Calculated properties

[PBE0-D3(BJ)/SMD//B3LYP-D4] Ge-Si bond breaking by OH⁻(aq) in SiGe modeled as a Ge(SiH₃)F₂-SiH₃ cluster, 3 additional explicit water molecules, 1 M etchant, associative mechanism (remark: this method missed its lab check; ωB97M-V's barriers for Ge and SiGe are far above those from measured etch rates): Gibbs energy barrier at 25 °C (largest rise from the reactants or any minimum reached first) = 108.6 kJ/mol, log10 of the Eyring rate per bond in s⁻¹ (25 °C, 1 mol/L of etchant) = -6.2
[r2SCAN-D4//ωB97X-D3(BJ)] gas-phase DEA reaction GaF₂I + e⁻ → GaF₂⁻ + I (remark: not checked against measurements): thermochemical threshold energy at 0 K = 0.14 eV
[PBEsol] antipolar orthorhombic (Pbca) Hf0.5Zr0.5O2 with Ti on 6.25% of the cation sites, clamped to the polar phase's (111) plane at +1% biaxial strain, in its own lowest orientation, one quasi-random Hf15Zr15Ti2O64 cell (remark: not checked against measurements): shortest edge of the pseudocubic cell = 5.016 Å, middle edge of the pseudocubic cell = 5.064 Å, longest edge of the pseudocubic cell = 5.245 Å
[HSE06 on r2SCAN+rVV10 geometries] wurtzite AlN alloyed with Ca and Ti at 16.7% and 16.7% of the cation sites, respectively, (0001) growth plane, +1% biaxial strain, disorder represented by a single quasi-random Al₃₂Ca₈Ti₈N₄₈ supercell (remark: this method missed its lab check): computed band gap (counting any defect levels) = 2.5 eV
[HSE06//r2SCAN+rVV10] Si₀.₅Ge₀.₅(100)-(2×1), one H per dimer atom, with 3.3 HCl nm⁻² adsorbed, removal of one surface atom as SiCl3(g), 1.23 nm² surface cell (remark: not checked against measurements; a rebuilt layer, which a real surface needn't reach; an upper bound; one random arrangement of the alloy): removal energy (at the easiest site found, with any ligands taken from the surface) = 2.58 eV
[HSE06 on r2SCAN geometries] amorphous InGaZnO4 of low density (5.24 g/cm³), H atom (neighbours Zn at 1.57 Å (which has 2 O), In at 2.08 Å (4 O); nearest O at 2.75 and 2.81 Å) at an O vacancy holding one H (charge 0; as H on metal; the missing O was bonded to 1 In and 2 Zn; nearest metals Zn at 1.8 Å, In at 1.9 Å, Zn at 2.1 Å, Zn at 2.5 Å and Zn at 3.2 Å) (remark: a learned potential made the glass; this form is never the stable one in HSE06): net s spin on the atom (in its PAW sphere) = 0.001 electrons
[r2SCAN+rVV10] antipolar o-HfO₂ (Pbca) containing 6.25% Al and 3.12% Ti on a cation basis plus compensating V_O on 1.56% of the O sublattice, no applied stress, one SQS realization with cell contents Hf₂₉Al₂TiO₆₃: effective coordination number of Al = 5.7, mean bond length of Al = 1.968 Å, effective coordination number of Hf = 6.7, mean bond length of Hf = 2.126 Å, effective coordination number of Ti = 5.2, mean bond length of Ti = 1.960 Å
[r2SCAN on r2SCAN+rVV10 geometries] bare α-Al2O3(0001), surface Al atom (bonded to 3 O, and to C of the adsorbate; 0.2 Å above the adsorbate-free surface's top heavy atom) beside intact adsorbed CO, coverage 0.73 per nm²: Bader charge of Al (ground state) = 2.46 e, Bader charge of Al (with the core hole, counting its charge) = 2.93 e